{"formula": "H diffusion along the coincidence interface of W(001) with TiN(001)", "case": "8:9 lattice match, 45° rotation, strains of -0.2% and -0.2% in TiN", "xc": "DFT-PBEsol", "remark": "the same calculation in r2SCAN missed its lab check; an idealized interface", "energy of H in the substitutional position above its ground-state configuration there [eV]": 0.29, "relative energy of interstitial H, referenced to the most stable H state there [eV]": 0.00}